CaCu5-type LaCu5 (P6/mmm)
functional: MACE-MPA-0 (machine-learned potential)
formation energy: -0.16 eV/atom
experiment: formation enthalpy = -75.7 kJ/mol (298 K)

MoVSn2S8 (C2/m, monoclinic)
functional: PBEsol
formation energy: -0.54 eV/atom